[PBE0-D3(BJ)//ωB97X-D3(BJ)] gaseous Cu(dmae)2, name: bis(2-dimethylaminoethoxo)copper (remark: not checked against measurements): vertical ionization energy = 6.91 eV, adiabatic ionization energy = 6.55 eV, adiabatic electron affinity (the anion is rearranged) = 0.78 eV
[r²SCAN+rVV10] Ir(111) covered by a quarter monolayer of fcc-hollow O in a (2×2) structure, band of the skeletal bend at C bonded to three C and Pt (mixed with the Pt-C stretch of CH bonded to two C, Ir and Pt; the lower in wavenumber of 2 such; one mode per cell) at the reacting site after the step Pt(MeCp)Me3 → C9H15Pt* + H* (Pt(MeCp)Me3 dissociates at a C-H bond of the ring's methyl), cell area 1.0 nm² (remark: not checked against measurements; the product may have lower forms): infrared intensity (per cell, field normal to the surface) = 10 km/mol
[HSE06 hybrid DFT] alpha-quartz SiO2 (space group P3221), S on O's site next to Zr on Si's site, net spin 0 μB at charge +2 and 1 μB at charge +1, in a metastable form at charge +2 (remark: it has rearranged away from the named sites; a lower electronic state was found; such energies were too low in their lab check): vertical emission energy if radiative (electron capture at charge +2) = 3.36 eV, vertical photoionization energy (hole release from charge +2) = 4.47 eV
[rev-vdW-DF2] cluster of 3 rhenium atoms on hydroxylated monoclinic HfO2(-111) with 2.3 terminal OH per nm² and 2.3 bridging OH per nm², minimum-energy geometry found, adsorbate–surface reaction allowed (remark: the same calculation in r2SCAN+rVV10 missed its lab check; may include a change of the surface itself; it reacts with the surface, and a lower structure may well be missing): binding energy per atom against isolated adatoms (positive if bound) = 2.59 eV
[HSE06 on r²SCAN geometries] amorphous multicomponent oxide with In, Ga and Zn cations in a mole ratio of 10:1:1, O atom (bonded to 4 In at 2.13 to 2.35 Å), undefected host, quenched structure no. 6 (remark: such values missed their lab check; a learned potential made the glass; the sign means little, as η is near 1): quadrupole coupling C_Q of ¹⁷O = -3.72 MHz
[TASK] O_i near the a-Al2O3/bixbyite In2O3(001) interface, 2.7 Å into the amorphous Al2O3 layer from interface #2, charge-+2 geometry bonded to 1 Al + 1 In + 1 O, charge--2 geometry bonded to 2 Al + 2 In (remark: one site in one model; shallow levels aren't counted; includes a wider rearrangement of the stack; the defect moves or rebonds away from this site; its depth differs with its charge): stable charge with the Fermi level at the VBM of bixbyite In2O3 = 2 e, stable charge with the Fermi level at the CBM of bixbyite In2O3 = -2 e
[harmonic transition-state theory on RPBE//rev-vdW-DF2] SiH2I2* dissociation into SiH2I* and I* on Si-terminated TaSi2(10-12) with 9.2 preadsorbed Cl atoms per nm², surface cell area 1.53 nm² (remark: the surface itself rearranges; the layer rearranges into a lower form than its reference; it may split as it lands; the layer has a lower arrangement that the search missed; the barrier may be too high, as the path starts above the reactants' lowest state; counts from the reactant's rearranged layer; the top may be too high, as its layer is in a higher form than the reactant's; may include a further rebuilding of the surface; the layer is metastable; DFT didn't follow the whole path; the reactant is unbound in this method, so this means little): log10 of the forward rate constant in s⁻¹ (200 °C) = -28.7, log10 of the forward rate constant in s⁻¹ (300 °C) = -21.7, log10 of the forward rate constant in s⁻¹ (400 °C) = -16.7
[r²SCAN+rVV10] clean (001) face of ZrO2 in the monoclinic phase, etch step CF4(g) → CF3 (on 1 O and 1 Zr) + F (on 2 Zr) (CF4 breaking its C-F bond), 1.07 nm² surface cell (remark: the surface is metastable, as it has a lower form; charges from the smooth valence density): total Bader charge of the atoms that came from the gas (at the transition state) = -0.18 e, total Bader charge of the atoms that came from the gas (with the products adsorbed) = -0.25 e
[r²SCAN+rVV10] dimerized Si(100) slab (2×1 reconstruction, one terminal H per dimer atom), gain peak (mostly the Si-H stretch of SiH bonded to three Si; the lower in wavenumber of 2 such) in the infrared difference spectrum (after less before, reacting groups only, field normal to the surface, 20 cm-1 line width) of the step Si-H* + Hf(NEt2)4 → Si-Hf(NEt2)3* + HNEt2, cell area 1.2 nm² (remark: not checked against measurements; the product may have lower forms): infrared intensity gained (per cell, as that of one line of the same height) = 11 km/mol
[HSE06 hybrid DFT] wurtzite aluminium nitride, Pt_Al defect, charge -2, spin 1/2, about C1 symmetry, nucleus: N with 3 Al at 1.81 to 1.85 Å and 1 Pt at 2.17 Å, 2.17 Å from the atom with the most spin: principal ¹⁴N hyperfine value (smallest in size) = 7.57 MHz, principal ¹⁴N hyperfine value (middle in size) = 7.77 MHz, principal ¹⁴N hyperfine value (largest in size) = 22.9 MHz, core-polarization part of the isotropic ¹⁴N hyperfine coupling = -4.69 MHz
[r²SCAN+rVV10] CuBr(110) surface, reaction Cu* + Br* + 2 PMe3(g) → Cu vacancy + CuBr(PMe3)2(g) at a top Cu atom (originally bonded to 3 Br), 1.78 nm² surface cell (remark: not checked against measurements; the whole slab distorted, so it may not be the real surface): overall reaction energy per atom removed = -0.71 eV
[r²SCAN-D4/SMD//B3LYP-D4] aqueous-phase attack of the HF2⁻ ion that cleaves the Si–N bond of SiF3-N(SiH3)2 (a cluster representing silicon nitride), associative pathway, 6 additional explicit waters, etchant concentration 1 mol/L (remark: this method missed its lab check): Gibbs energy of the fourth transition state relative to the separated reactants (Si-N breaks, 25 °C) = -41.5 kJ/mol, Gibbs energy of the product complex relative to the separated reactants (25 °C) = -55.4 kJ/mol
[PBEsol on HSE06 geometries] C (space group Fd-3m), Be on C's site next to Mg on C's site, charge -1, spin 1/2, about Cs symmetry, nucleus: Mg with 1 Be at 1.91 Å and 8 C at 1.94 to 2.57 Å, part of the defect, 2.01 Å from the atom with the most spin (remark: the isotropic part lacks core polarization): isotropic ²⁵Mg hyperfine coupling a = 3.67 MHz, axial ²⁵Mg hyperfine coupling b (A∥ = a + 2b) = -3.11 MHz
[CCSD(T)//ωB97X-D3(BJ)] F⁻ production by DEA to gas-phase OsOF4 with OsOF3 as the neutral fragment (remark: not checked against measurements; some of this molecule's thresholds have a large triples correction): thermochemical threshold energy at 0 K = 0.27 eV
[r²SCAN+rVV10 on r²SCAN geometries] scandium interstitial in hydrogenated silicon nitride glass (SiN:H), 20 at.% hydrogen, defect charge +1, E_F at mid-gap, mean over cells (lowest-energy site in each) (remark: not checked against measurements; the glass is a bond-switching model; the guest binds to a flaw of the glass in some cells): solution energy (against bulk Sc) = -2.05 eV, solution energy (against a free Sc atom) = -6.25 eV
[r2SCAN meta-GGA] a-GaZnO (Ga:Zn = 5:1), O atom (bonded to 3 Ga; to 4 Ga without the defect; 2.64 Å from the defect) at an O vacancy holding two H (charge +2; as one H on metal and a hydroxyl; the missing O was bonded to 3 Ga; nearest metals Ga at 1.6 Å, Ga at 2.6 Å, Ga at 3.0 Å, Ga at 3.3 Å and Ga at 3.3 Å) (remark: not checked against measurements; a learned potential made the glass; without the cell's charged background, about 0.2 eV higher per unit of positive charge; with the core hole its sign may differ): initial-state O 1s binding-energy shift (relative to its element's mean in the defect-free film) = 0.74 eV, initial-state O 1s binding-energy shift (relative to the same atom without the defect) = -0.04 eV